Calculated properties

A zinc substitutional on indium (ZnIn) (site 2 of 2) in In2GaP3 (P3m1, trigonal) (1 in 8) was studied in DFT-LDA (remark: doubtful: it includes the strain energy of another functional's geometry), where its substitution energy E_sub equals 0.44 eV.
Within DFT (PBE), a nitrogen substitutional on carbon (NC) in LiC6 (Cmmm, orthorhombic) (1 in 24) is found to have a substitution energy E_sub of 1.41 eV.
RbLaF4 (R-3m, rhombohedral) was studied in PBEsol+D3(BJ) (remark: without LO-TO splitting), where its top zone-centre optical mode equals 432 1/cm.
The (100) surface of Ca4P2O (I4/mmm) (11.3 Å film) was studied in PBE+D3(BJ) (remark: doubtful: it includes the strain energy of another functional's geometry), where its γ_surf equals 1.17 J/m².
Within DFT-LDA, Sn2CGe (R3m) is found to have a V/N of 21.8 A^3/atom.
Within DFT-LDA, an indium substitutional on manganese (InMn) in MnHfO3 (R3c, rhombohedral) (1 in 8) is found to have a total magnetization of the cell of 4.021 Bohr magnetons and a largest atomic spin magnetic moment of 3.803 Bohr magnetons.
Hf substituting for Ti (site 2 of 2) in WTi3C4 (R-3m) (1 in 12) was studied in r2SCAN+SOC, where its substitution energy E_sub equals 0.20 eV.
The (100) surface of alpha-ThSi2-type LaSi2 (I41/amd) (8.7 Å film) was studied in PET-OMat-S (machine-learned potential), where its γ_surf equals 0.93 J/m².